VTiN₂ (R3̄m) by DFT (r2SCAN) -> shear modulus 192 GPa, Young's modulus 467 GPa
ZnPt₂Li (Fm3̄m) by DFT (r2SCAN) -> bulk modulus 162 GPa
Ag₂La₅Sb (I4/mcm), compare: mixture by DFT-PBEsol -> volume in PBEsol 29.22 Å³ per atom, formation energy in PBEsol -0.426 eV per atom, largest moment on an atom in PBEsol 0.00 μB
Ba₄NaSiS₄ (I4̄) by r2SCANh -> calculated band gap 2.0 eV